Computed values

| Crystal | Functional | Remark | Result |
|---|---|---|---|
| orthorhombic Rh2O3(001) on cubic Sc2O3(110) | r2SCAN+rVV10 with HSE06 band edges | - | valence band offset (film relative to the substrate) 1.14 eV; conduction band offset (film relative to the substrate) -1.99 eV |
| rhombohedral SnSb2Te4(0001) with a cubic RbCaF3(100) overlayer | r2SCAN+rVV10 | - | ideal work of separation 0.225 J/m²; shortest interfacial contact distance 3.41 Å; interface dipole -0.0800 eV |
| trigonal HfS2(0001) with a trigonal Se(10-10) overlayer | r2SCAN+rVV10 | - | ideal work of separation 0.252 J/m²; shortest interfacial contact distance 3.23 Å; interface dipole -0.260 eV |
| orthorhombic Ba2PdF6(100) with a β-BeO2H2(001) overlayer | r2SCAN+rVV10 | - | ideal work of separation 1.60 J/m²; shortest interfacial contact distance 1.58 Å; interface dipole 0.247 eV |
| W(110)–LiYF4(101) interface | r2SCAN+rVV10 with HSE06 band edges | - | Schottky barrier Φ_n 4.00 eV |
| pyrite-type RuTe2(110) with a cubic CoSi2(110) overlayer | r2SCAN+rVV10 | - | shortest interfacial contact distance 2.38 Å; interface dipole 0.547 eV |
| tetragonal Ti5Te4(110) with a tetragonal CuAl2(101) overlayer, coincidence cell 2 | r2SCAN+rVV10 | - | ideal work of separation 0.910 J/m²; shortest interfacial contact distance 2.54 Å; CPD 0.844 eV |
| monoclinic Cu2SnS3(010) with an orthorhombic SrSn(111) overlayer | r2SCAN+rVV10 | - | shortest interfacial contact distance 2.79 Å; interface dipole -1.54 eV |
| Tc3Ti/Al2O3 interface | r2SCAN meta-GGA | a learned potential made the glass; this method failed a lab check: effective work function on HfO₂ | EWF 4.16 eV |
| cubic PbTe(110) on C-type Pr2O3(110) | r2SCAN+rVV10 with HSE06 band edges | 4f levels left out | valence band offset (film relative to the substrate) 2.11 eV; conduction band offset (film relative to the substrate) -2.55 eV |
| Ta2Zr2O9 gate dielectric on 4H-SiC | r2SCAN meta-GGA | a learned potential made the glass | dielectric film density 6.25 g/cm^3; ε_inf (insulator) 4.12 |
| cubic YSe(100) with a fluorite-type PrH2(111) overlayer | r2SCAN+rVV10 | - | ideal work of separation 0.908 J/m²; shortest interfacial contact distance 2.10 Å; CPD 0.0712 eV |
| Ge0.875Sn0.125/Ge0.90625Sn0.09375 (substrate: Si0.25Ge0.75(001)) | HSE06 with spin–orbit coupling | - | conduction band offset (second layer relative to the first layer) 0.0309 eV; valence band offset (first layer relative to the second layer) 0.0580 eV; calculated E_g(second layer) 0.428 eV |
| rhombohedral Ca2AsI(10-14) on cubic Ge(100) | r2SCAN+rVV10 with HSE06 band edges | - | valence band offset (film relative to the substrate) -1.05 eV; conduction band offset (film relative to the substrate) 0.386 eV |
| film of hexagonal WC(10-10) on tetragonal BaWO4(001) | r2SCAN+rVV10 with HSE06 band edges | this method failed a lab check: a barrier's change between two metals on one substrate | Schottky barrier Φ_n 3.40 eV; Schottky barrier Φ_p 2.82 eV |
| monolayer WSi2N4 on VS2 | r2SCAN+rVV10 | - | energy per unit area to separate the interface into unrelaxed slabs 0.320 J/m²; interlayer spacing at the contact 3.28 Å; contact work function 5.78 eV; vacuum level shift on adding the 2D layer -0.583 eV |